α-KrF₂, at 2 GPa | GLLB-SC (remark: doubtful: the differences between the cells may be largely numerical noise or rounding) | me* 1.40 m0
C₁₆H₈Br₂As₂O₂ in P2₁/c, monoclinic | rVV10 (remark: doubtful: the cells may differ in a second way, such as a distortion that only some of them made, so their differences needn't come from the stated change) | me* 4.45 m0